DFT results

| Formula | Symmetry | Case | Method | Remark | Result |
|---|---|---|---|---|---|
| Sr3P2 | P-3m1 | (10-10) surface, 8.8 Å film | mBEEF | - | electron affinity 3.45 eV |
| S3 Se1 Sn2 | Cm | isolated sheet, 2-layer-thick film | HSE06@PBE | doubtful | ionization potential (IP) 6.98 eV |
| Cd2 Ra1 Sb2 | P-3m1 | Ag-for-Cd substitution (Ag_Cd), substituted fraction x = 1/12 | DFT (PBEsol) | - | near-Fermi-level density of states (DOS, window half-width ≈ 0.4 eV) 0.254 states/eV per atom |
| Ac1 Cu1 O6 Te1 | P312 | neutral Ac self-interstitial (Ac_i), 27-atom supercell, referenced to the pure elements | r²SCAN+D3(BJ)-ATM | - | ΔE_f -4.86 eV |
| Co1 Nb1 P1 | Pnma | - | DFT (r2SCAN) | - | volume 12.6 Å^3/atom |
| N1 Zn1 Zr2 (11-20) | R-3m | 4.9-Å-thick slab | PET-OMat-S (machine-learned potential) | - | γ_surf 1.71 J m⁻² |
| Ca5Mg4Y | P4/mmm | neutral Ca vacancy (site 3 of 3), 40-atom cell | DFT (PBEsol) | - | near-Fermi-level density of states (DOS, window half-width ≈ 0.4 eV) 1.092 states/eV per atom |
| Eu2SO6 | C2/c | neutral O vacancy (site 3 of 3), 36-atom cell, from the pure elements | MACE-MPA-0 (machine-learned potential) | - | ΔE_f 1.33 eV |